Computed values

Interstitial Cr in 4H-carborundum (4H, q = +1, 1 unpaired spin(s)) was studied in r2SCAN, where its shortest Cr–Si distance around Cr (×3) equals 2.13 Å, its harmonic chromium–silicon stretch constant for the 3 closest silicon atoms equals 14.4 eV/Å², its shortest Cr–C distance around Cr (×3) equals 2.14 Å, its harmonic chromium–carbon stretch constant for the 3 closest carbon atoms equals 9.0 eV/Å², its 4th to 6th shortest Cr–C interatomic distance equals 2.27 Å and its Cr–C stretching force constant for the 4th to 6th nearest C atoms equals 4.1 eV/Å².